At the PBEsol on HSE06 geometries level, the (Y_Al–C_O) defect complex in sapphire (Al2O3) (charge +3, spin 1/2, about C1 symmetry, nucleus: O with 4 Al at 1.84 to 1.96 Å, 2.52 Å from the atom with the most spin) shows a ¹⁷O hyperfine coupling (A_xx + A_yy + A_zz)/3 of -12.4 MHz, a uniaxial hyperfine constant b of the oxygen-17 nucleus (A∥ = a + 2b) of -6.66 MHz and a site spin magnetisation (Voronoi-cell integration) of 0.040 electrons.
At the PBEsol on HSE06 geometries level, Ge on Zr's site next to a vacancy of O in monoclinic ZrO2 (space group P21/c) (charge +1, spin 1/2, on the O site with 3 Zr at a mean 2.09 Å, about C1 symmetry, nucleus: O with 1 Ge at 1.96 Å and 2 Zr at 2.09 to 2.11 Å, 1.96 Å from the atom with the most spin) (remark: this charge is never the stable one) shows a ¹⁷O hyperfine coupling (A_xx + A_yy + A_zz)/3 of -48.6 MHz, a uniaxial hyperfine constant b of the oxygen-17 nucleus (A∥ = a + 2b) of -16.5 MHz, an e²qQ/h for ¹⁷O of -2.81 MHz and a site spin magnetisation (Voronoi-cell integration) of 0.113 electrons.
According to PBEsol on HSE06 geometries, C on O's site next to Sc on Hf's site in monoclinic HfO2 (space group P21/c) (charge +2, spin 1/2, on the O site with 3 Hf at a mean 2.08 Å, about C1 symmetry, nucleus: O with 4 Hf at 2.11 to 2.29 Å, 2.54 Å from the atom with the most spin) has a ¹⁷O hyperfine coupling (A_xx + A_yy + A_zz)/3 of -9.20 MHz, a uniaxial hyperfine constant b of the oxygen-17 nucleus (A∥ = a + 2b) of -2.89 MHz, an e²qQ/h for ¹⁷O of -0.98 MHz and a site spin magnetisation (Voronoi-cell integration) of 0.024 electrons.
According to r²SCAN on HSE06 geometries, the (O_i–Ge_Y) defect complex in cubic Y2O3 (space group Ia-3) (charge 0, spin 1/2, on the Y site with 6 O at a mean 2.28 Å, about C1 symmetry, nucleus: O with 4 Y at 2.24 to 2.38 Å and 1 O at 2.56 Å, 2.56 Å from the atom with the most spin) (remark: this charge is never the stable one; in a test radical the isotropic part was over 25% off the all-electron value) has a ¹⁷O hyperfine coupling (A_xx + A_yy + A_zz)/3 of -15.8 MHz and a uniaxial hyperfine constant b of the oxygen-17 nucleus (A∥ = a + 2b) of -8.67 MHz.
At the PBEsol on HSE06 geometries level, Sc on Hf's site next to a vacancy of O in HfZrO4 (space group Pc) (polar orthorhombic phase, Hf and Zr in alternate (001) planes, charge +2, spin 1/2, on the O site with 2 Hf and 1 Zr at a mean 2.11 Å, about C1 symmetry, nucleus: O with 2 Hf at 2.14 to 2.21 Å and 2 Zr at 2.20 to 2.22 Å, 2.72 Å from the atom with the most spin) shows a ¹⁷O hyperfine coupling (A_xx + A_yy + A_zz)/3 of 0.39 MHz, a uniaxial hyperfine constant b of the oxygen-17 nucleus (A∥ = a + 2b) of -3.08 MHz, an e²qQ/h for ¹⁷O of -1.55 MHz and a site spin magnetisation (Voronoi-cell integration) of 0.017 electrons.
At the DD-PBE0 on HSE06 geometries level, the (Va_Mg–Sc_Mg) defect complex in rock-salt MgO (charge 0, spin 1/2, about Cs symmetry, nucleus: O with 5 Mg at 2.00 to 2.06 Å, 3.06 Å from the atom with the most spin, mean of 2 alike) (remark: HSE06, which gave the structure, may spread the hole too far) shows a ¹⁷O hyperfine coupling (A_xx + A_yy + A_zz)/3 of -3.33 MHz, a uniaxial hyperfine constant b of the oxygen-17 nucleus (A∥ = a + 2b) of -3.86 MHz, an e²qQ/h for ¹⁷O of 1.18 MHz and a site spin magnetisation (Voronoi-cell integration) of 0.020 electrons.
At the r²SCAN on HSE06 geometries level, the (Li_i–Zr_Si) defect complex in quartz (SiO2) (space group P3_221) (charge 0, spin 1/2, about C2 symmetry, nucleus: O with 2 Si at 1.60 to 1.62 Å, 3.86 Å from the atom with the most spin, mean of 2 alike) (remark: in a test radical the isotropic part was over 25% off the all-electron value) shows a ¹⁷O hyperfine coupling (A_xx + A_yy + A_zz)/3 of -3.11 MHz and a uniaxial hyperfine constant b of the oxygen-17 nucleus (A∥ = a + 2b) of -0.21 MHz.
At the PBEsol on HSE06 geometries level, C on O's site in β-Ga2O3 (space group C2/m) (charge -1, spin 1/2, on the O site with 3 Ga at a mean 1.87 Å, about Cs symmetry, nucleus: O with 3 Ga at 1.84 to 1.96 Å, 2.99 Å from the atom with the most spin) shows a ¹⁷O hyperfine coupling (A_xx + A_yy + A_zz)/3 of -14.3 MHz, a uniaxial hyperfine constant b of the oxygen-17 nucleus (A∥ = a + 2b) of -4.73 MHz, an e²qQ/h for ¹⁷O of 6.50 MHz and a site spin magnetisation (Voronoi-cell integration) of 0.035 electrons.
At the HSE06 level, Al on Si's site next to F on O's site in HfSiO4 (space group I41/amd) (charge +1, spin 1/2, about C1 symmetry, nucleus: O with 1 Al at 1.79 Å and 2 Hf at 2.20 to 2.36 Å, with the most spin) shows a ¹⁷O hyperfine coupling (A_xx + A_yy + A_zz)/3 of -47.2 MHz, a uniaxial hyperfine constant b of the oxygen-17 nucleus (A∥ = a + 2b) of -124 MHz, an e²qQ/h for ¹⁷O of -14.3 MHz, a nuclear quadrupole coupling asymmetry η of 0.20, a site spin magnetisation (Voronoi-cell integration) of 0.831 electrons and a s-projected spin magnetization within the atom's PAW sphere of 0.012 electrons.
According to DD-PBE0 on HSE06 geometries, the (Si_Zn–Cu_Zn) defect complex in wurtzite ZnO (charge +2, spin 1/2, about C1 symmetry, nucleus: O with 4 Zn at 1.96 to 1.98 Å, 4.88 Å from the atom with the most spin) has a ¹⁷O hyperfine coupling (A_xx + A_yy + A_zz)/3 of -1.35 MHz, a uniaxial hyperfine constant b of the oxygen-17 nucleus (A∥ = a + 2b) of -0.67 MHz, an e²qQ/h for ¹⁷O of -0.26 MHz and a site spin magnetisation (Voronoi-cell integration) of 0.003 electrons.